We ran r2SCAN meta-GGA on a neutral missing Sb atom (site 1 of 2) in Sb3 Sc4 Te1 [Cmmm] (pure-element reservoirs, 32-atom supercell) and found that its formation energy is 3.6 eV. We ran r2SCAN meta-GGA on a neutral Cd-on-K antisite (8-fold site) in K4CdCl6 [R-3c] (44-atom cell, from the pure elements) and found that its formation energy is 3.8 eV. When a neutral H interstitial in Ca2 Ga1 Ir2 Si1 [P4mm] (pure-element reservoirs, 24-atom supercell) is calculated with SevenNet-0 (machine-learned potential), the formation energy is -0.4 eV. We ran DFT (PBEsol) on a neutral missing Au atom (4-fold site) in Au3 Ga1 La2 Zn4 [P-4m2] (pure-element reservoirs, 30-atom supercell) and found that its formation energy is 1.3 eV.